Calculated properties

formula, symmetry, theory, result
Ta6NbMo5, Cmmm, r²SCAN, wavelength (dip in reflectance) 510 nm; reflectance (dip in reflectance) 49 %
Pa2Se5, C2/c, r2SCAN+rVV10, volume 24.9 Å³/atom
MoCuAl2, Cmmm, r²SCAN, unscreened plasma energy of free electrons 5.46 eV; least unscreened plasma energy over polarisations 5.20 eV; lowest plasmon 18.53 eV; sunlight absorbed by an opaque piece 42 %; daylight through a 10 nm film 22 %; width of hyperbolic range 0.00 eV
AgSb4Se7, P-3m1, r2SCAN+rVV10, states at the Fermi level 0.30 per eV per atom